1. CdCuAg4 in C2/m: r²SCAN min. optical phonon freq. at Γ (imag. as negative) 60.56 1/cm
2. In2PSb in I-42d: GGA-PBEsol mean atomic volume 29.6 Å³ per atom
3. SrScAl2 in Amm2: GGA-PBEsol bulk modulus B 42 GPa
4. Ga2SnGeSe2 in R3m: DFT-LDA (remark: without LO-TO splitting) ω_max(Γ) 285 1/cm
5. Ti2GeN in P63/mmc: SevenNet-l3i5 (machine-learned potential) (remark: without LO-TO splitting) ω_max(Γ) 530 1/cm
6. CsMgAuS2 in Cmme: AM05 calculated VBM–CBM gap 2.21 eV
7. Au3Zn in P4/mmm: r²SCAN+SOC enthalpy of formation -0.13 eV per atom
8. KH2SI in Pmma: PET-OMat-S (machine-learned potential) (remark: without LO-TO splitting) ω_max(Γ) 2461 1/cm